Calculated properties

1. BaLuLiTe3 in #11: DFT-r2SCAN formation energy per atom -1.7 eV per atom
2. MgV2O5 in #63, at p = 12 GPa: B1WC net magnetization 0.2 μB/atom
3. Ga5N2P2As in Imm2: DFT-PBEsol (remark: doubtful) reciprocal of the direction-averaged inverse hole effective mass 0.169 m_0
4. C22H10Cl4N2 in #2: BEEF-vdW (remark: doubtful) reciprocal of the direction-averaged inverse hole effective mass 5.907 m_0
5. SnPb5SeTe5 in #6: PET-OMat-S (machine-learned potential) B_0 31 GPa
6. SrGe2P2 in #166, uniaxially strained by +0.75% along [0001]: DFT (LDA) calculated electronic band gap 0.0 eV
7. monoclinic benzene (C6H6), -1.5% equibiaxial strain in (001): rVV10 ΔE vs. the undeformed cell 0.184 meV/atom, average in-plane stress (σ_xx + σ_yy)/2 (tensile > 0) -0.212 GPa
8. RhGa2 in Fm-3m: DFT (LDA) V/N 16 Å³ per atom
9. Cd2Zn4S2TeSe3 in #8, uniaxially strained by +2% along [001]: PET-OMAD-S+D3(BJ) (machine-learned potential) ΔE vs. the undeformed cell 1.784 meV/atom, uniaxial stress (tension positive) 1.260 GPa
10. CuAl2PSe2 in #119: PET-MAD-S 1.6 (machine-learned potential) formation energy per atom -0.7 eV per atom
11. L12 CrPd3: DFT-HSE06 calculated electronic band gap 0.0 eV
12. HfZr6In in #38, under uniaxial strain of +1.6% in the [001] direction, other dimensions fixed: DFT-HSE06 density of states N(E) averaged over approximately E_F ± 0.4 eV 0.941 states/eV per atom, ΔE vs. the undeformed cell 3.098 meV/atom, uniaxial stress (tension positive) 2.612 GPa
13. Ru6HfGe4 in #187: DFT-r2SCAN V/N 15 Å³ per atom
14. KTlBr2 in #166: SOGGA11-X B_0 18 GPa
15. LaZrSbO6 in #149: PBEsol+SOC (remark: doubtful) reciprocal of the direction-averaged inverse hole effective mass 2.032 m_0
16. BaSr3Zr4O12 in #111: DFT-HSE06 calculated direct band gap 5.153 eV